Within optB88-vdW, trigonal TiNb2N3 (P-3m1, no. 164) is found to have an E_f of -1.50 eV atom⁻¹.
BaSrHf2O6 (P4/nbm) was studied in MACE-MPA-0 (machine-learned potential), where its E_f equals -3.53 eV atom⁻¹.
tetragonal ordered CdHf0.5Ti0.5O3 (I4/m, no. 87) was studied in vdW-DF-cx (remark: doubtful: it includes the strain energy of another functional's geometry), where its E_f equals -2.56 eV atom⁻¹.
Within PBEsol, Pb2CGe (R3m) is found to have an E_f of 1.02 eV atom⁻¹.